First-principles data

1. bare W(110) surface, tetrakis(ethylmethylamido)hafnium adsorbed on a full inhibitor layer of acetic acid (bound by AcOH → C2H3O2* + ½ H2; 7.4 per nm²), 1.48 nm² of surface per supercell: transition-state theory on optB88-vdW//r2SCAN+rVV10 (remark: not checked against measurements; with estimated vibrations) log10 of the rate constant of molecular desorption in s⁻¹ (150 °C) 11.1, log10 of the rate constant of molecular desorption in s⁻¹ (250 °C) 12.9
2. bare TiN(100) surface, tricarbonyl(2,3-dimethylbutadiene)ruthenium adsorbed on a full inhibitor layer of ethanol (bound by EtOH → C2H5O* + ½ H2; 6.7 per nm²), less one molecule per cell,, 1.78 nm² of surface per supercell: transition-state theory on r2SCAN+rVV10 (remark: not checked against measurements; its electronic state is in doubt; with estimated vibrations) log10 of the rate constant of molecular desorption in s⁻¹ (150 °C) 12.3
3. bare Ru(0001), tricarbonyl(2,3-dimethylbutadiene)ruthenium adsorbed on a full inhibitor layer of ethanol (bound by EtOH → C2H5O* + ½ H2; 5.7 per nm²), 1.57 nm² cell: transition-state theory on optB88-vdW//r2SCAN+rVV10 (remark: not checked against measurements; with estimated vibrations) log10 of the rate constant of molecular desorption in s⁻¹ (150 °C) 12.7
4. methylated amorphous SiO2 (a model of SiOCH), with 2.8 Si-CH3 and 1.4 OH per nm², dicarbonyl(cyclopentadienyl)(ethyl)ruthenium adsorbed on a full inhibitor layer of acetic acid (bound by AcOH + OH* → C2H3O2* + H2O; 0.7 per nm²), 1.45 nm² cell: transition-state theory on r2SCAN+rVV10 (remark: not checked against measurements; one patch of a glass that a learned potential made; the slab may have a lower form; with estimated vibrations) log10 of the rate constant of molecular desorption in s⁻¹ (150 °C) 12.2
5. a-HfO2 (6.7 OH/nm²), tricarbonyl(trimethylenemethane)ruthenium adsorbed on a full inhibitor layer of acetylacetone (enol) (bound by Hacac + OH* → C5H7O2* + H2O; 3.3 per nm²), 1.19 nm² of surface per supercell: transition-state theory on optB88-vdW//r2SCAN+rVV10 (remark: not checked against measurements; one patch of a glass that a learned potential made; with estimated vibrations) log10 of the rate constant of molecular desorption in s⁻¹ (150 °C) 10.3, log10 of the rate constant of molecular desorption in s⁻¹ (250 °C) 11.7, log10 of the rate constant of molecular desorption in s⁻¹ (350 °C) 12.6
6. amorphous Si3N4, surface groups: 4.3 NH2/nm² + 4.3 NH/nm², tricarbonyl(trimethylenemethane)ruthenium adsorbed on a full inhibitor layer of butanoic acid (bound by nPrCOOH + NH2* → C4H7O2* + NH3; 4.3 per nm²), 1.16 nm² of surface per supercell: transition-state theory on optB88-vdW//r2SCAN+rVV10 (remark: not checked against measurements; one patch of a glass that a learned potential made; the slab has a lower form; with estimated vibrations) log10 of the rate constant of molecular desorption in s⁻¹ (150 °C) 9.7, log10 of the rate constant of molecular desorption in s⁻¹ (250 °C) 11.2, log10 of the rate constant of molecular desorption in s⁻¹ (350 °C) 12.2
7. hydroxylated m-ZrO2(-111) with 4.5 bridging OH/nm², MoCl5 adsorbed on a full inhibitor layer of (dimethylamino)trimethylsilane (bound by SiMe3(NMe2) + H* → SiC3H9* + C2H7N; 3.0 per nm²), 1.33 nm² of surface per supercell: transition-state theory on HSE06-D3(BJ)//r2SCAN+rVV10 (remark: not checked against measurements; with estimated vibrations) log10 of the rate constant of molecular desorption in s⁻¹ (250 °C) 12.6
8. bare Cu(111), benzaldehyde adsorbed, 0.88 nm² cell: transition-state theory on rev-vdW-DF2//r2SCAN+rVV10 (remark: this method missed its lab check on desorption) log10 of the rate constant of molecular desorption in s⁻¹ (150 °C) 12.6
9. AlN(0001), with NH2 on three in four of the top Al atoms and NH3 on the rest, (cyclopentadienyl)tris(dimethylamido)hafnium adsorbed, 1.00 nm² cell: transition-state theory on rev-vdW-DF2//r2SCAN+rVV10 (remark: not checked against measurements; the polar slab has an unscreened field) log10 of the rate constant of molecular desorption in s⁻¹ (150 °C) 12.5
10. Cu2O(100) with 5.6 bridging OH/nm² (model of native copper oxide), bis(ethylcyclopentadienyl)ruthenium adsorbed on a full inhibitor layer of acetic acid (bound by AcOH + OH* → C2H3O2* + H2O; 5.6 per nm²), 1.43 nm² of surface per supercell: transition-state theory on r2SCAN+rVV10 (remark: not checked against measurements; with estimated vibrations) log10 of the rate constant of molecular desorption in s⁻¹ (150 °C) 11.9
11. H-terminated Si(100)-(2×1), one H per surface dimer atom, trimethoxy(propyl)silane adsorbed, 1.18 nm² of surface per supercell: transition-state theory on ωB97M-V//r2SCAN+rVV10 (remark: not checked against measurements) log10 of the rate constant of molecular desorption in s⁻¹ (150 °C) 11.9
12. a-Al2O3 (7.2 OH/nm²), bis(tert-butylimido)bis(dimethylamido)molybdenum adsorbed on a full inhibitor layer of acetylacetone (enol) (bound by Hacac + OH* → C5H7O2* + H2O; 3.6 per nm²), 1.11 nm² of surface per supercell: transition-state theory on optB88-vdW//r2SCAN+rVV10 (remark: not checked against measurements; crowded by its periodic images; one patch of a glass that a learned potential made; the slab has a lower form; with estimated vibrations) log10 of the rate constant of molecular desorption in s⁻¹ (150 °C) 7.0, log10 of the rate constant of molecular desorption in s⁻¹ (250 °C) 9.5, log10 of the rate constant of molecular desorption in s⁻¹ (350 °C) 11.1